Simulation summary

Q: What does r2SCAN give for ZrW2O6 (space group P42/mnm)?
A: The V/N is 11.7 Å³ per atom.

Q: What does PBE give for Li2BaMg2 (space group I4/mmm)?
A: The formation energy per atom is 0.02 eV atom⁻¹.